Computed values

B2GP-PLYP-D3(BJ)//ωB97X-D3(BJ) gives gaseous ZnMe(SH) (name: methyl(sulfanyl)zinc) (remark: not checked against measurements) a vertical ionization energy of 9.41 eV, an adiabatic ionization energy of 9.25 eV, an adiabatic electron affinity of 0.00 eV and an anion vertical detachment energy of 0.87 eV. B2GP-PLYP-D3(BJ)//ωB97X-D3(BJ) gives gaseous Ge(CH2SiMe3)Cl3 (name: trichloro(trimethylsilylmethyl)germane) (remark: not checked against measurements) a vertical ionization energy of 10.46 eV, an adiabatic ionization energy of 9.52 eV, an adiabatic electron affinity of 1.22 eV and an anion vertical detachment energy of 3.12 eV.